PbCdSn2S4 (Pm) by r2SCAN+rVV10 (remark: doubtful: the gap is so narrow that the bands may be inverted) -> electron band mass 0.22 m_e
ScHfPd6 (P6_3/mmc, no. 194), point defect Sc_Pd[0] (site 2 of 2), supercell size: 32 atoms by DFT (r2SCAN) -> average outward displacement of the defect's nearest neighbors 0.025 Å, maximum displacement of a host atom from its unrelaxed position 0.203 Å
ZrTi5C6 (P-3m1), neutral Ti vacancy (site 3 of 3), 48-atom cell, from the pure elements by DFT (r2SCAN) (remark: doubtful: the cell's symmetry or starting geometry may have kept it from a lower structure) -> energy of formation 9.65 eV
Fe2Co4NiPd3 (P1, no. 1) by DFT (r2SCAN) (remark: doubtful: it includes the strain energy of another functional's geometry) -> E_mix (ref. FeCo2Ni2 and FeCo2Pd2, both C2/m) 15.07 meV atom⁻¹